| compound | symmetry | case | theory | remark | calculated energy gap between occupied and unoccupied states [eV] |
|---|---|---|---|---|---|
| MoSSe | P63mc | N substituting for S, 1 in 8 | PBE+D3(BJ) | - | 0.000 |
| Ga₅AlN₆ | Cm | Pb_Ga (site 3 of 5), 1 in 15 | PBE | - | 0.000 |
| rock-salt CdO | - | F_O, 1 in 16 | PBE+D3(BJ) | - | 0.000 |
| In₂GaP₂Sb | P3m1 | Pb_Ga, 1 in 4 | PBEsol | - | 0.000 |
| zinc-blende InAs | F-43m | Ge substituting for As, 25% Ge | PBE | - | 0.000 |
| half-Heusler LaPtBi | - | neutral Pt_Bi, 24-atom cell | r2SCAN+rVV10 | - | 0.000 |
| CdHgS2 | Cm | Mn substituting for Cd, under +0.8% of biaxial strain in the (10-10) plane, 25% Mn | PBEsol | - | 0.000 |
| ordered In₀.₅Al₀.₅P₀.₅Sb₀.₅ | Pmm2 | Zn_In, 1 in 8 | RPBE | - | 0.000 |
| GeSc2Te4 | I-4m2 | - | LDA | - | 0.161 |
| Al₃NPAs | Imm2 | Ge_Al (site 1 of 3), 1 in 15 | LDA | - | 0.000 |
| Ti₂Si₃C₅ | R3m | In_Ti (site 2 of 2), 25% In | PBE | - | 0.000 |
| rock-salt PbSe | - | neutral V_Se, 32-atom cell | WC | - | 0.000 |
| In₂AlAs₂Sb | P3m1 | under -1.6% of biaxial strain in the (0001) plane (on the ordered crystal's own axes) | HSE06 | - | 0.187 |
| Bi₃TeSe₂ | P3̄m1 | P_Se (site 2 of 2), 8.33% P | PBE+D3 | - | 0.000 |
| ordered In₀.₅Ga₀.₂₅Al₀.₂₅As₀.₅P₀.₅ | P1 | neutral V_P (next to 1 Al, 2 Ga and 1 In), 32-atom cell | PBEsol | - | 0.000 |
| BN | P-6m2 | neutral B interstitial, 48-atom cell | r2SCAN | - | 1.378 |
| Ag2InGaTe4 | I-4 | Ge substituting for Ga, 1 in 4 | HSEsol | doubtful: the step to a band edge, which was taken from another method's bands, may not hold here | 0.000 |
| wurtzite AlSb | - | Ge_Al, 25% Ge | r2SCAN | - | 0.000 |
| ordered SnS₀.₅Se₁.₅ | P3̄m1 | Nb_Sn (next to 6 Se), 25% Nb | r2SCAN+D3(BJ) | doubtful: the moment doesn't fit the electron count, so bands are partly filled on this k-mesh | 0.000 |
| In6P3As2Sb | P-4m2 | neutral In vacancy (site 3 of 3), 24-atom cell | PBEsol | - | 0.000 |
| C | - | O_C in a sheet, 1 in 32 | HSE06 | - | 0.809 |
| Ti₂PtPdSi₂ | Pmn2₁ | As_Si (next to 1 Pd, 3 Pt and 5 Ti), 1 in 8 | r2SCAN | - | 0.000 |
| ordered Cd₀.₇₅Zn₀.₂₅Se₀.₇₅Te₀.₂₅ | P3m1 | Bi_Te, 1 in 4 | HSE06 | - | 0.000 |
| ordered MnS₀.₅Se₀.₅ | R3̄m | Sb_Se, 1 in 7 | PBE | - | 0.000 |
| chalcopyrite ZnGeAs2 | I-42d | neutral As-on-Ge antisite, 32-atom cell | PBE | - | 0.000 |
| Ba₂LaRuO₆ | R3̄ | Ir_Ru, 25% Ir | PBEsol | - | 0.000 |
| ZrSnS₂Se₂ | Pm | neutral Sn_Se (next to 2 Sn and 1 Zr), 24-atom cell | PBE | - | 0.000 |
| ordered Ta₀.₅Nb₀.₅As₀.₅P₀.₅ | Pc | Hf_Nb, 1 in 8 | PBE | - | 0.000 |
| antiperovskite Y₃TlC | Pm3̄m | - | TPSS | - | 0.000 |
| Cu₂ZnSnS₄ | I4̄2m | Al_Sn, 1 in 4 | PBE+U | - | 0.000 |
| Ga2AlPAs2 | Pm | neutral P-on-Al antisite (next to 1 As and 3 P), 24-atom cell | LDA | - | 0.000 |
| Hg₃SeTe₂ | I4̄m2 | I_Se, 1 in 5 | revTPSS | - | 0.000 |